With r²SCAN, we obtain for Pt$_{6}$NiBa$_{2}$Si (R$\bar{3}$m, no. 166) a permittivity at 633 nm (ε1) of -1.0 and a permittivity at 633 nm (ε2) of 19.
With r²SCAN, we obtain for Co4ZnAl5 (P4/mmm) a reflectance (450 nm) of 46 %, a reflectance (550 nm) of 54 %, a reflectance (633 nm) of 51 % and a reflectance (650 nm) of 52 %.